DFT results

[r2SCAN+rVV10] CaAsSe3 (P1): electron effective mass = 0.59 m0
[r2SCAN+rVV10] Mg(IO3)2·4H2O (P21/c): electron effective mass = 2.50 m0
[r2SCAN+rVV10] F6SnZr (P2/c): electron effective mass = 1.50 m0
[r2SCAN] Ga2La8O19Ti2 (Pm): electron effective mass = 2.90 m0
[r2SCAN] CdIO4Tc (C2/m): electron effective mass = 5.20 m0
[r2SCAN] CdZnGe2As4 (I-4): electron effective mass = 0.04 m0
[r2SCAN+U] Ni11O13Zn2 (Immm): electron effective mass = 0.32 m0
[r2SCAN+rVV10] FrHSe (I4/m): electron effective mass = 0.26 m0
[r2SCAN+rVV10] C12H10Br2O3 (P-1): electron effective mass = 8.90 m0
[r2SCAN+rVV10] C10H22MgN4O16P4 (P-1): electron effective mass = 18.00 m0
[r2SCAN+rVV10] O2PdPoRb5 (P4/mmm): electron effective mass = 40.00 m0
[r2SCAN] GeO6PaSc (P-31c): electron effective mass = 32.00 m0
[r2SCAN+U] CrPO4 (P-1): electron effective mass = 7.70 m0
[r2SCAN] Ag2AuCuF6 (P-1): electron effective mass = 4.40 m0
[r2SCAN+rVV10] C10H4I2 (P21/c): electron effective mass = 2.30 m0
[r2SCAN+U] MnO4V (Cmcm): electron effective mass = 2.70 m0
[r2SCAN] BiO4P (Pmn21): electron effective mass = 0.83 m0
[r2SCAN] Cu2S2TeZr (C2/m): electron effective mass = 0.43 m0
[r2SCAN] AgAlS2 (R3m): electron effective mass = 0.24 m0
[r2SCAN+U+rVV10] Ni(NO3)2·2H2O (P21/c): electron effective mass = 6.50 m0
[r2SCAN] O6Pa2Pb (P-3m1): electron effective mass = 13.00 m0
[r2SCAN+U] Cs2F6Li2Ni (C2/m): electron effective mass = 10.00 m0
[r2SCAN+rVV10] C15H12N4O4 (P-1): electron effective mass = 5.40 m0
[r2SCAN] scheelite-type INaO4 (I41/a): electron effective mass = 0.59 m0